(0001) face of wurtzite-structure ZnO after hydroxylation, carrying 5.6 OH bridges per nm², C atom (bonded to 3 H and Si; one of 3 alike) of intact adsorbed SiMe3(NMe2), adsorption density 0.92 nm⁻² by PBEsol ΔSCF on r²SCAN+rVV10 geometries (remark: not checked against measurements; the slab has an unscreened polarization field; a bond of the surface opens) -> C 1s core-level shift relative to C bonded to 3 H and one Si in gas-phase SiMe3(NMe2) -1.35 eV
HBr/Si(100) at a coverage of 0.8 HBr per nm² (starting from the clean p(2×2) buckled-dimer surface), recoil ejection of H from the surface, H atom 0.63 Å below the topmost atom, with 1 H-Si bond to the surface, 3.687 eV recoil along the outward surface normal, 1.18 nm² cell, 0 K, single trajectory by r²SCAN molecular dynamics -> site-projected magnetic moment of the H (atomic spheres) at 2.14 fs 0.00 μB, site-projected magnetic moment of the H (atomic spheres) at 4.96 fs 0.00 μB, site-projected magnetic moment of the H (atomic spheres) at 9.22 fs 0.32 μB, site-projected magnetic moment of the H (atomic spheres) at 15.28 fs 0.36 μB
interstitial H in a non-crystalline In-Ga-Zn mixed oxide (In:Ga:Zn = 3:1:1 by moles of metal), realization no. 8 of the 168-atom cell by HISS + transition-state theory with r²SCAN prefactors (remark: a learned potential made the glass; the activation energy is too high, to judge by measurements) -> log10 D (cm²/s) at 100 °C, q = +1 -20.4, log10 D (cm²/s) at 200 °C, q = +1 -16.3, log10 D (cm²/s) at 300 °C, q = +1 -13.5, log10 D (cm²/s) at 400 °C, q = +1 -11.6
the reaction AlH2(Cp)* → AlH(Cp)* + H* on Al/Ru-terminated RuAl(110) by optB88-vdW//rev-vdW-DF2 (remark: the same calculation in rev-vdW-DF2 missed its lab check; an adsorbate's ring lies on the surface, and has nearly left its metal; the top lies below the separated reactants or products) -> Ea from the adsorbed reactant 0.04 eV
clean bixbyite In₂O₃(111) surface, surface In atom (bonded to 5 O, and to I of the adsorbate; 0.8 Å below the adsorbate-free surface's top heavy atom) beside reacted SiH2I2 (split into H2ISi (on O) and I (on In)), adsorption density 0.56 nm⁻² by r²SCAN ΔSCF on r²SCAN+rVV10 geometries (remark: its lab check passed, but had no case like this; other products may be lower) -> indium 3d5/2 core-electron binding energy shift (ΔCEBE) from the same level in the substrate -0.15 eV, initial-state component of the In 3d5/2 binding energy shift with respect to the substrate line -0.17 eV, screening component of the substrate-referenced indium 3d5/2 binding-energy shift 0.02 eV
subsurface B_i in NiSi₂(111) (Si termination), 2.0 B atoms/nm², lowest-energy site 2.58–5.16 Å below the surface by rev-vdW-DF2 -> height of B relative to the top atomic plane of the clean surface -3.94 Å, B–Si NN distance 1.87 Å, B–Ni NN distance 2.02 Å, q_Bader(B) -1.14 e
non-crystalline In-Zn oxide of metal composition In:Zn = 1:2, O atom (bonded to 3 In and 1 Zn; 2.23 Å from the defect) at interstitial H (charge -1; as a hydroxyl; nearest metals Zn at 2.5 Å, Zn at 2.5 Å, In at 2.7 Å, In at 2.9 Å and Zn at 3.0 Å) by HSE06 on r²SCAN geometries (remark: such values missed their lab check; a learned potential made the glass; it may ionize in a larger cell; metals trap two of the electrons, and in HSE06 such forms are almost never as stable as charge +1; includes a lasting rearrangement of the glass) -> ¹⁷O quadrupole coupling C_Q (eQV_zz/h) 1.94 MHz
reaction CuI* → Cu* + I* on Al-terminated θ-CuAl₂(001) precovered with 15.7 Al per nm², surface cell area 1.46 nm² by optB88-vdW//rev-vdW-DF2 (remark: this method puts whole depositions too far uphill; the surface itself rearranges; it may split as it lands; an adsorbed state may be short-lived) -> reaction energy for separately adsorbed reactants and products -0.17 eV
Cu_n cluster (n = 5) on silylated α-cristobalite SiO₂(101) (OSiMe3 coverage 2.4 nm⁻², OH coverage 2.4 nm⁻²), before reaction with the surface by r²SCAN+rVV10 (remark: this method missed its lab check; may include a change of the surface itself; an atom lies within the surface; the flat form isn't level) -> energy of the heaped or upright form relative to the flat-lying form -0.42 eV
amorphous In-Ga-Zn-O (In:Ga:Zn = 1:1:2), O atom (bonded to 2 In and 2 Zn; 2.46 Å from the defect) at an O vacancy with one H 2.1 Å away (charge -1; as H on metal; the missing O was bonded to 1 Ga and 3 Zn; the metals nearest to the vacant site are Ga at 1.5 Å, Zn at 1.7 Å, Zn at 1.8 Å, Zn at 2.0 Å and Zn at 3.3 Å) by r2SCAN (remark: such values missed their lab check; a learned potential made the glass; it may ionize in a larger cell; metals trap two of the electrons, and in HSE06 such forms are almost never as stable as charge +1) -> ¹⁷O quadrupole coupling C_Q (eQV_zz/h) 1.89 MHz, EFG asymmetry parameter η 0.61
amorphous In-Ga-Zn-O (In:Ga:Zn = 3:2:1), In atom (neighbours O at 2.08, 2.12, 2.13, 2.33 and 2.38 Å; H at 1.93 Å; nearest metal In at 3.12 Å; 1.93 Å from the defect) at an O vacancy holding one H (charge +1; as H on metal; the missing O was bonded to 3 In and 1 Ga; nearest metals In at 2.1 Å, In at 2.3 Å, In at 2.3 Å, Ga at 2.4 Å and Ga at 3.7 Å) by LAK ΔSCF on r²SCAN geometries (remark: not checked against measurements; a learned potential made the glass; without the cell's charged background, about 0.2 eV higher per unit of positive charge) -> In 3d chemical shift in binding energy, referenced to the average of all In sites in the defect-free film 0.13 eV
cluster-model (Si10, H-capped, (100)-like) edge SiHF-Si bond under oxidation by H₂O₂ with NH₃ in aqueous solution, 3 additional explicit water molecules, 1 M preassociated etchant, stepwise oxidation by ωB97M-V/C-PCM//B3LYP-D4 (remark: this method missed its lab check) -> largest free energy barrier at 25 °C measured from the reactants or any preceding minimum 30.4 kJ/mol, lg(k/s⁻¹) per bond from Eyring theory at 25 °C and c(preassociated etchant) = 1 mol/L 7.5
β-Ga2O3 (space group C2/m), Co on Ga's site, on the Ga site with 6 O neighbours at a mean 2.00 Å, net spin 1 μB at charge +1 and 0 μB at charge 0 by DD-r²SCAN (remark: the spin is unsure; a lower electronic state was found) -> (0/+) defect level above the top of the valence band 1.40 eV, (0/+) defect level below the bottom of the conduction band 4.14 eV
perovskite (SrZrO₃)_8 containing 2 substitutional Hf at Zr positions, single-domain crystal at 0 K modeled by one zero-stress SQS, strain held fixed, space group P21/m, pseudocubic lattice constants a ≤ b ≤ c by r²SCAN+rVV10 with PBEsol's Born charges and ε∞ (remark: this method missed its lab check) -> ⟨εs⟩ 32.5, static εr (E ∥ a) 34.0, static κ along the b axis 31.6, total (ionic + electronic) dielectric constant in the c direction 32.0
bare, unpassivated (100) MgO, Cl atom (in Cl3Si; bonded to Si, and to Mg of the surface; Cl-Si 2.19 Å, Cl-surface Mg 2.67 Å; one of 2 alike) of the adsorbed product of the step Si2Cl6 → SiCl3* + SiCl3* (SiCl3 = trichlorosilyl), adsorption density 0.71 nm⁻² by PBEsol ΔSCF on r²SCAN+rVV10 geometries (remark: its lab check passed, but had no case like this; the product may have lower forms) -> Cl 2p3/2 BE (vs. E_vac of the adsorbate-free surface, one-point calibration to experiment) 203.27 eV
H_i defect in amorphous Sn-Zn oxide, cation ratio Sn:Zn = 1:1, averaged over samples, EF at the CBM, relative to ½H₂ by HSE06 (remark: a learned potential made the glass; not checked against measurements) -> formation energy at the most stable site in charge state +1 -1.25 eV, ΔEf(q = -1) at the lowest-energy site, with q = -1 limited to the hydride 0.87 eV
clean m-HfO₂(-111), Br atom (in Br3Si; bonded to Si, and to Hf of the surface; one of 2 alike) of reacted SiBr4 (split into Br3Si (on Hf and O) and Br (on Hf)), adsorption density 0.76 nm⁻² by HSE06 ΔSCF on r²SCAN+rVV10 geometries (remark: not checked against measurements; other products may be lower) -> Br 3d5/2 BE shift (reference: Br attached to Si in SiBr₄ vapor) -0.62 eV
the reaction 1/2 [CoCl2]2(g) + SiH4(g) → Co(s) + SiCl2(g) + 2 H2(g) by RPBE//rev-vdW-DF2 (remark: this method missed its lab check, putting depositions too far uphill) -> reaction energy (electronic) -0.48 eV, ΔG at 200 °C with each gas at 1 bar -1.35 eV, ΔG at 300 °C with each gas at 1 bar -1.51 eV, ΔG at 400 °C with each gas at 1 bar -1.67 eV
gaseous Hf(NiPr2)(OMe)3, name: (diisopropylamido)trimethoxohafnium by binary-encounter-Bethe (BEB) theory on G0W0 levels//ωB97X-D3(BJ) (remark: not checked against measurements) -> total electron impact ionisation cross-section at 50 eV 37.6 Å², total electron impact ionisation cross-section at 70 eV 40.1 Å², total electron impact ionisation cross-section at 100 eV 39.3 Å², total electron impact ionisation cross-section at 200 eV 31.5 Å², total electron impact ionisation cross-section at 500 eV 18.6 Å², total electron impact ionisation cross-section at 1000 eV 11.3 Å²
single substitutional Zr impurity in the surface plane of Mo(100) by rev-vdW-DF2 -> height of Zr relative to the top atomic plane of the clean surface 0.35 Å, Zr displacement from the ideal lattice site 0.41 Å, Zr–Mo NN distance 2.86 Å, q_Bader(Zr) 0.93 e, maximum host-atom displacement 0.11 Å
amorphous In-Ga-Zn-O (In:Ga:Zn = 1:1:4), O atom (bonded to 1 In, 1 Ga and 2 Zn; 3.25 Å from the defect) at an O vacancy holding one H (charge +1; as H on metal; the missing O was bonded to 1 In and 3 Zn; nearest metals Zn at 1.8 Å, Zn at 1.8 Å, Zn at 2.0 Å, In at 2.4 Å and Ga at 3.6 Å) by HSE06 on r²SCAN geometries (remark: such values missed their lab check; a learned potential made the glass) -> ¹⁷O quadrupole coupling C_Q (eQV_zz/h) 2.86 MHz
clean amorphous InGaZnO₄ surface, band of the antisymmetric deformation of CH3 bonded to two Zn (2 modes per cell) at the reacting site after the step AlMe2* → AlMe* + Me* (earlier: AlMe3 monomer dissociates at its bond to Me), cell area 1.2 nm² by rev-vdW-DF2 (remark: not checked against measurements; one small patch, and a learned potential made the glass; the product may have lower forms) -> integrated IR absorption intensity per cell, polarised along the surface normal 0.2 km/mol
BaF₂ (111) surface, reaction Ba(py)* + 2 F* → Ba vacancy + BaF2(py)(g) (py = pyridine) at a top Ba atom (originally bonded to 7 F), 1.48 nm² surface cell by r²SCAN+rVV10 (remark: not checked against measurements) -> etch product desorption energy 5.81 eV
an O vacancy with added F near the interface of amorphous HfO2 on amorphous Al2O3, 1.9 Å into the amorphous HfO2 from interface 1 by HISS (remark: one site in one model; a nearby site is lower; a lower state of another sort isn't counted; the same calculation in HSE06 missed its lab check) -> thermodynamic charge-state transition energy (+1/-1) measured from the valence band top of amorphous HfO₂ 5.13 eV